First-principles data

When a sheet of InGaSe2 (Cm) (2 layers) is calculated with PBE+D3(BJ), the calculated smallest direct gap is 1.241 eV.
We ran GGA-PBEsol on CdHgSTe(11-20) (P3m1, No. 156) (4.5 Å thick film) and found that its electron affinity (EA) is 3.57 eV.
We ran PBE+D3(BJ) on a nanosheet of TiSnSe<sub>4</sub> (C2/m, No. 12) (1 ML) and found that its cleavage energy E<sub>cl</sub> is 0.41 J/m2.
When the (110) surface of MnCoNi2 (Pmmm) (8.3 Å film) is calculated with GGA-PBE (remark: doubtful), the N(E) within ~0.2 eV of E<sub>F</sub> is 1.102 states/eV per atom and the spin polarization near the Fermi level is -51.75 %.
We ran PBE+D3(BJ) on YCl (R-3m) and found that its volume is 27.3 Å^3/atom.
When In<sub>2</sub>GeSiO<sub>7</sub> (Cm, No. 8) is calculated with GGA-PBEsol, the static ε<sub>r</sub> is 10.9.
Measurements on unstrained Tl (P63/mmc) find a = 3.457, c = 5.525 Å (293 K). When hcp Tl (with -1% equibiaxial strain applied parallel to (0001)) is calculated with GGA-PBE, the cell parameter a is 3.581 Å and the lattice parameter c is 5.593 Å.
We ran LDA on InGaNAs (R3m) and found that its cell parameter a is 3.713 Å, its lattice parameter c is 18.34 Å, its mass per unit volume is 6.219 g/cm³, its mean nearest-neighbour distance is 2.109 Å and its minimum nearest-neighbour distance is 1.926 Å.